Calculated properties

Crystal & Symmetry & System & Functional & Result \\
\hline
full-Heusler HfCo₂Ga & - & - & DFT-PBEsol & DOS near EF (about ±0.4 eV) 0.564 states/eV per atom; spin polarisation in the vicinity of the Fermi level 28.70 %; maximum atom-resolved spin moment 0.536 Bohr magnetons; magnetocrystalline anisotropy energy E_MCA (positive favors an easy axis) 0.000 meV atom⁻¹; MAE per unit volume (positive for easy-axis anisotropy) 0.000 MJ/m³; orbital contribution to the magnetic moment of the most magnetic element 0.022 Bohr magnetons \\
trigonal WRe₂S₂Se₂Te₂ & P3m1, trigonal & - & mBEEF & DOS near EF (about ±0.4 eV) 0.526 states/eV per atom \\
triclinic HfSnMo₂O₁₀ & P1̄, triclinic & - & r²SCAN+D3(BJ) & ΔHf -2.33 eV/atom \\
orthorhombic Eu₂BiSb₂ & Immm, orthorhombic & +1% uniaxial deformation along [010] & DFT-PBEsol & theoretical energy band gap 0.00 eV \\